Task: estimate the r2SCAN+rVV10 result for interstitial Pd ($\mathrm{Pd_{i}}$) in 2H-molybdenum(IV) selenide [P6$_{3}$/mmc].
Answer: distance from the Pd atom to its nearest neighbour, Se (charge 0) 2.32 Å

Task: estimate the r2SCAN+rVV10 result for Pd at the Pb position ($\mathrm{Pd_{Pb}}$) in rock salt lead monoselenide [Fm-3m] (remark: this charge state isn't settled).
Answer: distance from the Pd atom to its nearest neighbour, Se (charge 0) 2.57 Å, displacement of the Pd atom from the lattice site (charge 0) 0.01 Å, distance from the Pd atom to its nearest neighbour, Se (charge -2) 2.54 Å and displacement of the Pd atom from the lattice site (charge -2) 1.60 Å